CsLiZnO2 (space group P3m1); DFT-PBEsol; hole effective mass (harmonic mean over directions): 1.774 m_e; isotropic shear modulus μ (Hill approximation): 39.71 GPa; modulus of elasticity (Hill average): 100.4 GPa; single-crystal elastic constant C11: 130.3 GPa; single-crystal elastic constant C12: 44.23 GPa
Sr2Sn (space group Fm-3m); TASK; hole effective mass (harmonic mean over directions): 0.755 m_e
FrLaO2 (space group P63/mmc); DFT-PBEsol (remark: doubtful); hole effective mass (harmonic mean over directions): 1.122 m_e
Ba2CdO3 (space group P-3m1); DFT (LDA); hole effective mass (harmonic mean over directions): 0.932 m_e
BaSr3H4As4 (space group Imm2); DFT-r2SCAN; hole effective mass (harmonic mean over directions): 0.550 m_e
Cu2GaAlSe4 (space group I-42m); DFT-r2SCAN; hole effective mass (harmonic mean over directions): 0.297 m_e
Ge6SSeTe4 (space group P3m1); r2SCAN+rVV10; hole effective mass (harmonic mean over directions): 0.447 m_e
SrSn4Se2S3 (space group Imm2); vdW-DF2 (remark: doubtful); hole effective mass (harmonic mean over directions): 0.231 m_e
Cd2Ge2P3As (space group C2); WC; hole effective mass (harmonic mean over directions): 0.097 m_e
Y3NbO7 (space group Cmcm); r2SCAN+D3(BJ)-ATM; hole effective mass (harmonic mean over directions): 2.045 m_e
ZnIn4P4S (space group R3m); r2SCAN+rVV10; hole effective mass (harmonic mean over directions): 0.228 m_e
Cs5H3F2 (space group C2/m); DFT-r2SCAN (remark: doubtful); hole effective mass (harmonic mean over directions): 2.076 m_e
YScSbAsO8 (space group I-4m2); DFT-PBEsol (remark: doubtful); hole effective mass (harmonic mean over directions): 1.693 m_e
Ca2PI (space group P-3m1); DFT-PBEsol; hole effective mass (harmonic mean over directions): 0.812 m_e; isotropic shear modulus μ (Hill approximation): 14.45 GPa; modulus of elasticity (Hill average): 37.95 GPa; single-crystal elastic constant C11: 69.41 GPa; single-crystal elastic constant C12: 22.94 GPa
CsCuS (space group P6_3/mmc); DFT-r2SCAN; hole effective mass (harmonic mean over directions): 0.352 m_e
In3Ga5N8 (space group P3m1); OFR2; hole effective mass (harmonic mean over directions): 0.273 m_e
Ga3AlSb2As2 (space group Amm2); DFT-r2SCAN; hole effective mass (harmonic mean over directions): 0.094 m_e; Γ-point frequency of the computational cell's topmost phonon branch: 345.7 cm^-1; ΔH_mix relative to Ga3AlSb4 (Amm2) and Ga3AlAs4 (Amm2): 36.56 meV per atom
Mg2HfTiN4 (space group P2/m); DFT-r2SCAN; hole effective mass (harmonic mean over directions): 0.453 m_e
CaSeO4 (space group Pmn21); DFT-r2SCAN; hole effective mass (harmonic mean over directions): 2.634 m_e
SrCaS4 (space group P2/c); SCAN+rVV10; hole effective mass (harmonic mean over directions): 0.632 m_e
Ga2AlP2As (space group Imm2); DFT-PBEsol; hole effective mass (harmonic mean over directions): 0.242 m_e; isotropic shear modulus μ (Hill approximation): 47.44 GPa; modulus of elasticity (Hill average): 119.0 GPa; polycrystalline Poisson's ratio ν (Hill average): 0.254; empirical-model Hv: 7.164 GPa
ScGa5N6 (space group P3m1); DFT (LDA); hole effective mass (harmonic mean over directions): 0.560 m_e
Ba2P2O7 (space group C2/m); AM05; hole effective mass (harmonic mean over directions): 2.708 m_e
Sr2CdSe3 (space group Immm); DFT-r2SCAN; hole effective mass (harmonic mean over directions): 0.510 m_e